Calculations on BAl4As4Sb [#44] with DFT-PBEsol yield a volume of 22.0 Å³ per atom.